Simulation summary

formula & symmetry & method & result \\
\hline
La$_2$Co$_3$Ge$_5$ & Ibam & r²SCAN & states at the Fermi level per eV per atom of its element (La 5d) 0.49; states at the Fermi level per eV per atom of its element (La 4f) 0.085; states at the Fermi level per eV per atom of its element (Co 3d) 0.88; states at the Fermi level per eV per atom of its element (Ge 4s) 0.025; states at the Fermi level per eV per atom of its element (Ge 4p) 0.27 \\
PbTaSe2 & P-6m2 & r²SCAN & absorption of a small sphere in water (400 to 700 nm) 17 μm²/μm³; absorption of a small sphere in water (700 to 1350 nm) 8.5 μm²/μm³ \\
C14H15NO5 & P1 & r²SCAN & r2SCAN gap without the coupling 2.98 eV \\
C$_{10}$H$_{10}$N$_4$ & P-1 & r²SCAN+rVV10 & electron effective mass 3.30 electron masses \\
La2Pd2Pb & P4/mbm & r²SCAN & resistivity times mean free path along worst axis 21.6 ×10⁻¹⁶ Ω m² \\
Y$_2$PdZn$_7$ & P-4m2 & r²SCAN & interband ε2 (3 eV) 7.3; interband ε2 (5 eV) 7.2 \\
Ca$_2$V(PO$_4$)(P$_2$O$_7$) & P2$_1$/c & r²SCAN+U & hole mass (at 3° from a) 19 m_e \\
MgPSeS$_2$ & C2/m & r²SCAN+rVV10 & bulk over shear modulus 1.61; longitudinal sound speed 4.17 km/s; transverse sound speed 2.43 km/s; mean sound speed 2.70 km/s; Debye temperature 286 K; minimum lattice thermal conductivity 0.64 W/(m K) \\
YRuIrP2 & I-4m2 & r²SCAN & mean interband ε2 from 800 to 2500 nm 23 \\
TaNbNiP & P2$_1$/m & r²SCAN & interband ε2 (3 eV) 17; interband ε2 (5 eV) 12 \\
C$_{20}$H$_{22}$N$_8$Pd & P-1 & r²SCAN+rVV10 & electron density of states mass 5.2 m_e; effective density of conduction states at 300 K 3e+20 per cm³; distance to the next conduction band 0.49 eV; hole mass 4.3 m_e; hole density of states mass 6.6 m_e; effective density of valence states at 300 K 4.3e+20 per cm³ \\
ordered Ba$_{0.5}$Sr$_{0.5}$Ga & Amm2 & r²SCAN & states at the Fermi level 0.94 per eV per atom \\
monoclinic UP2O8I & C2/m & r²SCAN & electron mass (along a) 2.1 m_e; electron mass (along b) 5.8 m_e \\
Y$_5$Ru$_2$Zn & I4/mcm & r²SCAN & shear modulus 20.0 GPa; Young's modulus 54.0 GPa; Poisson ratio 0.35; density 6.06 g/cm³; hydrostatic bulk modulus 59.1 GPa; universal anisotropy index 0.68 \\
Sc$_2$MgIr$_5$B$_2$ & P4/mbm & r²SCAN & unscreened plasma energy of free electrons 3.40 eV; least unscreened plasma energy over polarisations 2.83 eV; lowest plasmon 22.48 eV; sunlight absorbed by an opaque piece 49 %; daylight through a 10 nm film 19 %; width of hyperbolic range 0.00 eV \\
Th$_2$B$_2$C$_3$ & Pnnm & r²SCAN & quadrupole coupling size (B) 1.68 MHz; highest NQR line (B) 0.961 MHz \\
Ca2AgP & P21/m & HSE & theoretical band gap 0.4 eV \\
CoGaAsO & P4/nmm & HSE & theoretical band gap 0.0 eV \\
NbVNi & Amm2 & r²SCAN & elastic constant (C44) 81.3 GPa; elastic constant (C55) 75.7 GPa; elastic constant (C66) 81.2 GPa \\
Ag$_2$ZnAlF$_7$ & Imma & HSE & theoretical band gap 3.9 eV \\
C22H22N6O4 & P-1 & r²SCAN+rVV10 & hole mass (at 3° from a) 6.8 m_e; hole mass (at 6° from [01−1]) 33 m_e \\
CsTmZnS$_3$ & Cmcm & r²SCAN+rVV10 & hole mass (along a) 0.35 m_e; hole mass (along c) 2.4 m_e; hole mass (along b) 7.2 m_e \\
Rb$_3$Na$_3$CrBr$_8$ & C2/m & r²SCAN+U+rVV10 & electron density of states mass 4.7 m_e; effective density of conduction states at 300 K 2.5e+20 per cm³; distance to the next conduction band of its spin 1.76 eV; distance to the conduction bottom of the other spin 1.62 eV; hole mass 8.8 m_e; hole density of states mass 4.8 m_e \\
BaNiP$_2$O$_7$ & P-1 & r²SCAN+U & shear modulus 36.2 GPa; Young's modulus 91.1 GPa; Poisson ratio 0.26; density 4.30 g/cm³; hydrostatic bulk modulus 55.4 GPa; universal anisotropy index 1.1 \\
C$_{18}$H$_{24}$CuN$_2$O$_{16}$S$_2$ & P-1 & r²SCAN+rVV10 & other spins edge below the valence band top 0.43 eV; other spins edge above the conduction band bottom 0.64 eV \\
CdPoAt & C2/m & r²SCAN+rVV10 & mean Bader basin volume (Cd) 24.9 Å³; mean Bader basin volume (Po) 43.9 Å³; mean Bader basin volume (At) 50.8 Å³ \\
Ba$_2$Pt$_3$ & Cmce & r²SCAN & mean interband ε2 from 800 to 2500 nm 18 \\
Ti$_4$WIr & P-3m1 & r²SCAN & states at Fermi level with spin-orbit coupling 1.11 per eV per atom; cohesive energy with spin-orbit coupling 5.80 eV/atom \\
Nd$_2$AlGe$_6$ & C2/m & r²SCAN & states at the Fermi level 0.24 per eV per atom \\
YAuAl3 & Pnma & r²SCAN & electrons per atom (filled shells, Y 4d) 2.3; band centre from the Fermi level (filled shells, Y 4d) -2.18 eV; electrons per atom (filled shells, Au 5d) 9.5; band centre from the Fermi level (filled shells, Au 5d) -6.53 eV; electrons per atom (filled shells, Al 3p) 2.3; band centre from the Fermi level (filled shells, Al 3p) -3.66 eV \\
Li$_3$TbDy$_2$Se$_6$ & C2/m & r²SCAN & electron effective mass 0.44 electron masses \\
Ca$_3$CuAu & C2/m & r²SCAN & states at the Fermi level 0.69 per eV per atom \\